First-principles data

- orthorhombic Ti2Zn5Si in Pbam: DFT-r2SCAN lowest q = 0 optical phonon frequency ν_opt (minus sign if imaginary) 85.89 1/cm
- W3Al8 in C2/m: PET-MAD-S 1.6 (machine-learned potential) lowest q = 0 optical phonon frequency ν_opt (minus sign if imaginary) 102.8 1/cm
- tetragonal PdAl4Si in I4_1/amd: PET-MAD-S 1.6 (machine-learned potential) lowest q = 0 optical phonon frequency ν_opt (minus sign if imaginary) 133.6 1/cm
- Pt5Cu7 in C2/m: MEAM (force field) lowest q = 0 optical phonon frequency ν_opt (minus sign if imaginary) 78.08 1/cm
- HfW2RuO8 in Cmm2: DFT-PBEsol lowest q = 0 optical phonon frequency ν_opt (minus sign if imaginary) 119.9 1/cm
- hexagonal Zr3Mn3Ge2Si in P-62m: MACE-MPA-0 (machine-learned potential) lowest q = 0 optical phonon frequency ν_opt (minus sign if imaginary) 108.5 1/cm
- trigonal HfTi2C2N in P3m1: PET-OMat-S (machine-learned potential) lowest q = 0 optical phonon frequency ν_opt (minus sign if imaginary) 134.3 1/cm
- HfZrN2 in P-6m2: DFT-PBEsol lowest q = 0 optical phonon frequency ν_opt (minus sign if imaginary) 158.5 1/cm
- tetragonal CdZn4Se4Te in I-4m2: PET-OMAD-S (machine-learned potential) lowest q = 0 optical phonon frequency ν_opt (minus sign if imaginary) 41.62 1/cm
- tetragonal Ta4IrCo in P4/mcc: PET-OMat-S (machine-learned potential) lowest q = 0 optical phonon frequency ν_opt (minus sign if imaginary) 74.72 1/cm
- orthorhombic ScSe5 in Cmcm: rVV10 lowest q = 0 optical phonon frequency ν_opt (minus sign if imaginary) 29.59 1/cm
- tetragonal Hf3Zr2CN4 in I4/mmm: DFT-PBEsol lowest q = 0 optical phonon frequency ν_opt (minus sign if imaginary) 91.61 1/cm
- tetragonal CoCu3Al5 in I-4m2: EAM (force field) lowest q = 0 optical phonon frequency ν_opt (minus sign if imaginary) 14.56 1/cm
- hexagonal Mg3Ir2RhGa3 in P-62m: DFT-PBEsol lowest q = 0 optical phonon frequency ν_opt (minus sign if imaginary) 74.66 1/cm
- MgZrCo in Cmcm: DFT-PBEsol lowest q = 0 optical phonon frequency ν_opt (minus sign if imaginary) 93.91 1/cm
- Bi2O2BrI in P4mm: rVV10 lowest q = 0 optical phonon frequency ν_opt (minus sign if imaginary) 50.12 1/cm
- tetragonal Sc2AgGa2 in P4/mbm: MACE-MPA-0 (machine-learned potential) lowest q = 0 optical phonon frequency ν_opt (minus sign if imaginary) 49.85 1/cm
- tetragonal ZrPd2Al5 in I4/mmm: DFT-PBEsol lowest q = 0 optical phonon frequency ν_opt (minus sign if imaginary) 115.5 1/cm
- La3ZnAl3Si2 in P-62m: SevenNet-l3i5 (machine-learned potential) lowest q = 0 optical phonon frequency ν_opt (minus sign if imaginary) 36.41 1/cm
- tetragonal Ta5Mo in P4/mmm: PET-OMat-S (machine-learned potential) lowest q = 0 optical phonon frequency ν_opt (minus sign if imaginary) 52.05 1/cm
- hexagonal MgRuAs in P-62m: DFT-PBEsol lowest q = 0 optical phonon frequency ν_opt (minus sign if imaginary) 132.9 1/cm
- tetragonal Rb2PoCl6 in I4/m: DFT-PBEsol lowest q = 0 optical phonon frequency ν_opt (minus sign if imaginary) 23.68 1/cm, ⟨ε_∞⟩ 3.248, orientationally averaged refractive index in the long-wavelength limit 1.802, birefringence (n_e − n_o) -0.003
- trigonal PdAu3In3Sn3 in P3m1: DFT-PBEsol lowest q = 0 optical phonon frequency ν_opt (minus sign if imaginary) 33.59 1/cm
- tetragonal ScNbGe in I4/mmm: DFT-PBEsol lowest q = 0 optical phonon frequency ν_opt (minus sign if imaginary) 110.2 1/cm